Calculated properties

Within r2SCAN with HSE06's shift, amorphous In45Sn36Zn19 oxide (remark: a learned potential made the glass) is found to have a real part of the refractive index at 633 nm of 2.103. C58Si42 glass (mass density 2.608 g cm⁻³) was studied in r2SCAN with HSE06's shift (remark: a learned potential made the glass; this method failed a lab check: refractive index), where its real part of the refractive index at 633 nm equals 2.947. Si81H7N7C5 glass (mass density 2.258 g cm⁻³) was studied in r2SCAN with HSE06's shift (remark: a learned potential made the glass; this method failed a lab check: refractive index), where its real part of the refractive index at 633 nm equals 3.906. 79.4ZnO–14.8WO3–5.8In2O3 glass (mol%) was studied in r2SCAN with HSE06's shift (remark: a learned potential made the glass), where its real part of the refractive index at 633 nm equals 2.052. 63.2ZnO–14.9Ga2O3–21.8SnO2 glass (mol%) was studied in r2SCAN with HSE06's shift (remark: a learned potential made the glass), where its real part of the refractive index at 633 nm equals 2.012. amorphous In39Sn35Zr26 oxide was studied in r2SCAN with HSE06's shift (remark: a learned potential made the glass), where its real part of the refractive index at 633 nm equals 2.101. 75.4In2O3–24.6HfO2 glass (mol%) was studied in r2SCAN with HSE06's shift (remark: a learned potential made the glass), where its real part of the refractive index at 633 nm equals 2.128. Within r2SCAN with HSE06's shift, 76.9ZnO–20.5SnO2–2.6In2O3 glass (mol%) (remark: a learned potential made the glass) is found to have a real part of the refractive index at 633 nm of 2.085. 65.4ZnO–23.5Ga2O3–11.1HfO2 glass (mol%) was studied in r2SCAN with HSE06's shift (remark: a learned potential made the glass), where its real part of the refractive index at 633 nm equals 1.969. 36.1In2O3–27.9Ga2O3–36.1SnO2 glass (mol%) was studied in r2SCAN with HSE06's shift (remark: a learned potential made the glass), where its real part of the refractive index at 633 nm equals 2.047. Within r2SCAN with HSE06's shift, 80SnO2–14.7SiO2–5.3In2O3 glass (mol%) (remark: a learned potential made the glass) is found to have a real part of the refractive index at 633 nm of 1.989. Al0.7Hf0.13Si0.09La0.08O1.447N0.109 glass was studied in r2SCAN with HSE06's shift (remark: a learned potential made the glass), where its real part of the refractive index at 633 nm equals 1.781. amorphous In65Al35 oxide was studied in r2SCAN with HSE06's shift (remark: a learned potential made the glass), where its real part of the refractive index at 633 nm equals 1.974. amorphous Si52La35Al13 oxide was studied in r2SCAN with HSE06's shift (remark: a learned potential made the glass), where its real part of the refractive index at 633 nm equals 1.738. amorphous In64Zn31Ga5 oxide was studied in r2SCAN with HSE06's shift (remark: a learned potential made the glass), where its real part of the refractive index at 633 nm equals 2.152. 56ZnO–31.1GeO2–9.3MgO–3.6Ga2O3 glass (mol%) was studied in r2SCAN with HSE06's shift (remark: a learned potential made the glass), where its real part of the refractive index at 633 nm equals 1.883. 40SnO2–37ZnO–23MgO glass (mol%) was studied in r2SCAN with HSE06's shift (remark: a learned potential made the glass), where its real part of the refractive index at 633 nm equals 2.000. Si68H20N12 glass (mass density 2.341 g cm⁻³) was studied in r2SCAN with HSE06's shift (remark: a learned potential made the glass; this method failed a lab check: refractive index), where its real part of the refractive index at 633 nm equals 3.730. 31In2O3–53.8ZnO–6.9Ga2O3–8.3GeO2 glass (mol%) was studied in r2SCAN with HSE06's shift (remark: a learned potential made the glass), where its real part of the refractive index at 633 nm equals 2.087. 27.3Ga2O3–24.2In2O3–33.3ZnO–15.2HfO2 glass (mol%) was studied in r2SCAN with HSE06's shift (remark: a learned potential made the glass), where its real part of the refractive index at 633 nm equals 2.017. Within r2SCAN with HSE06's shift, amorphous Zn46In27Sn27 oxide (remark: a learned potential made the glass) is found to have a real part of the refractive index at 633 nm of 2.127. Within r2SCAN with HSE06's shift, 20.3In2O3–35.3ZnO–34SnO2–10.5Al2O3 glass (mol%) (remark: a learned potential made the glass) is found to have a real part of the refractive index at 633 nm of 2.014. Within r2SCAN with HSE06's shift, 48.1In2O3–37ZnO–14.8HfO2 glass (mol%) (remark: a learned potential made the glass) is found to have a real part of the refractive index at 633 nm of 2.114. Within r2SCAN with HSE06's shift, 18.3In2O3–36.7SnO2–29.6GeO2–15.4SiO2 glass (mol%) (remark: a learned potential made the glass) is found to have a real part of the refractive index at 633 nm of 1.934.